Computed values

In₄SSe₃ (P3m1, no. 156), neutral Se_S, 32 atoms per supercell | r²SCAN+D3(BJ) | calculated largest eigenvalue gap in the neighborhood of the Fermi level 0.947 eV | calculated energy of the lowest unoccupied state relative to the highest occupied state 0.947 eV
Pt2Mo-type Ni₂V (Immm, no. 71), neutral Vac_V, 27 atoms per supercell | PBEsol | density of states within about 0.4 eV of the Fermi energy 0.980 states/eV per atom
ε-Au₃In, (100) facet, film 7.0 angstroms in thickness | LDA | work function φ 5.15 eV
Si₂Sr (I4₁/amd, no. 141), (110) facet, film 7.7 angstroms in thickness | vdW-DF-cx | density of states within about 0.2 eV of the Fermi energy 0.448 states/eV per atom